{"formula": "hexagonal Al₃PdHf₂", "sg": "No. 194", "case": "V_Hf⁰, 36-atom supercell", "xc": "r2SCAN meta-GGA", "avg. 1NN radial relaxation around the defect (+ outward, − inward) [Å]": 0.006, "largest atomic shift in the host crystal [Å]": 0.095}
{"formula": "orthorhombic Ga₃AgSr₂", "sg": "No. 69", "case": "Si_Ga (site 1 of 2), 1/18 substitution", "xc": "r2SCAN meta-GGA", "substitution energy [eV]": -0.09}